Computed values

| Crystal | Symmetry | System | Method | Remark | Result |
|---|---|---|---|---|---|
| ordered CuIn0.5Al0.5Se0.5S1.5 | No. 1 | negative charge carriers (e⁻) | HSE06 + SOC | - | Seebeck coefficient at 900 K (doping 1e+18 per cm³) -437 μV/K; Seebeck coefficient at 900 K (doping 1e+19 per cm³) -245 μV/K; Seebeck coefficient at 900 K (doping 1e+20 per cm³) -94 μV/K |
| alpha-zirconium sulphate | - | negative charge carriers (e⁻) | r2SCAN + SOC | - | Seebeck coefficient at 900 K (doping 1e+18 per cm³) -772 μV/K; Seebeck coefficient at 900 K (doping 1e+19 per cm³) -574 μV/K; Seebeck coefficient at 900 K (doping 1e+20 per cm³) -375 μV/K; Seebeck coefficient at 900 K (doping 1e+21 per cm³) -179 μV/K |
| PdCaSeO6 | No. 149 | negative charge carriers (e⁻) | HSE06 + SOC | - | Seebeck coefficient at 900 K (doping 1e+18 per cm³) -824 μV/K; Seebeck coefficient at 900 K (doping 1e+19 per cm³) -625 μV/K; Seebeck coefficient at 900 K (doping 1e+20 per cm³) -427 μV/K; Seebeck coefficient at 900 K (doping 1e+21 per cm³) -229 μV/K |
| thulium formate | No. 160 | negative charge carriers (e⁻) | DFT-HSE06 | - | Seebeck coefficient at 900 K (doping 1e+18 per cm³) -725 μV/K; Seebeck coefficient at 900 K (doping 1e+19 per cm³) -527 μV/K; Seebeck coefficient at 900 K (doping 1e+20 per cm³) -331 μV/K; Seebeck coefficient at 900 K (doping 1e+21 per cm³) -151 μV/K |
| CuGePS | No. 160 | hole carriers | r2SCAN + SOC | The undoped crystal's own electrons and holes change the coefficient by 10 μV/K or more up to 10¹⁹ per cm³ at 300 K, up to 10²⁰ at 600 K and up to 10²⁰ at 900 K, and the second set's often at heavier doping and lower temperature too. Those values, of which some even have their sign reversed, hang on the gap, and on giving electrons and holes the same relaxation time. r2SCAN usually makes a gap too narrow. HSE06 gives these bands a gap of 0.63 eV | Seebeck coefficient at 900 K (doping 1e+18 per cm³) -84 μV/K; Seebeck coefficient at 900 K (doping 1e+19 per cm³) -77 μV/K; Seebeck coefficient at 900 K (doping 1e+20 per cm³) -1 μV/K; Seebeck coefficient at 900 K (doping 1e+21 per cm³) 104 μV/K |
| ordered Mg0.5Hg0.5Te | No. 160 | hole carriers | HSE06 + SOC | - | Seebeck coefficient at 900 K (doping 1e+18 per cm³) 484 μV/K; Seebeck coefficient at 900 K (doping 1e+19 per cm³) 397 μV/K; Seebeck coefficient at 900 K (doping 1e+20 per cm³) 217 μV/K; Seebeck coefficient at 900 K (doping 1e+21 per cm³) 78 μV/K |
| sodium magnesium arsenide NaMgAs | No. 129 | hole carriers | HSE06 + SOC | - | Seebeck coefficient at 900 K (doping 1e+18 per cm³) 733 μV/K; Seebeck coefficient at 900 K (doping 1e+19 per cm³) 535 μV/K; Seebeck coefficient at 900 K (doping 1e+20 per cm³) 339 μV/K; Seebeck coefficient at 900 K (doping 1e+21 per cm³) 156 μV/K |
| platinum diselenide | No. 166 | negative charge carriers (e⁻) | r2SCAN + SOC | The undoped crystal's own electrons and holes change the coefficient by 10 μV/K or more up to 10¹⁹ per cm³ at 600 K and up to 10²⁰ at 900 K, and the second set's often at heavier doping and lower temperature too. Those values hang on the gap, and on giving electrons and holes the same relaxation time. r2SCAN usually makes a gap too narrow. HSE06 gives these bands a gap of 0.76 eV | Seebeck coefficient at 900 K (doping 1e+18 per cm³) -200 μV/K; Seebeck coefficient at 900 K (doping 1e+19 per cm³) -263 μV/K; Seebeck coefficient at 900 K (doping 1e+20 per cm³) -318 μV/K; Seebeck coefficient at 900 K (doping 1e+21 per cm³) -152 μV/K |
| kyanite (Al2SiO5) | - | negative charge carriers (e⁻) | r2SCAN + SOC | - | Seebeck coefficient at 900 K (doping 1e+18 per cm³) -525 μV/K; Seebeck coefficient at 900 K (doping 1e+19 per cm³) -328 μV/K; Seebeck coefficient at 900 K (doping 1e+20 per cm³) -148 μV/K |
| PbGaO4B | No. 62 | negative charge carriers (e⁻) | r2SCAN + SOC | - | Seebeck coefficient at 900 K (doping 1e+18 per cm³) -744 μV/K; Seebeck coefficient at 900 K (doping 1e+19 per cm³) -546 μV/K; Seebeck coefficient at 900 K (doping 1e+20 per cm³) -348 μV/K; Seebeck coefficient at 900 K (doping 1e+21 per cm³) -154 μV/K |
| TiSr2O3F2 | No. 129 | hole carriers | HSE06 + SOC | - | Seebeck coefficient at 900 K (doping 1e+18 per cm³) 685 μV/K; Seebeck coefficient at 900 K (doping 1e+19 per cm³) 487 μV/K; Seebeck coefficient at 900 K (doping 1e+20 per cm³) 288 μV/K; Seebeck coefficient at 900 K (doping 1e+21 per cm³) 98 μV/K |
| BaAg2Se2 | P-3m1 | electrons | HSE06 + SOC | - | Seebeck coefficient at 900 K (doping 1e+18 per cm³) -411 μV/K; Seebeck coefficient at 900 K (doping 1e+19 per cm³) -222 μV/K; Seebeck coefficient at 900 K (doping 1e+20 per cm³) -81 μV/K |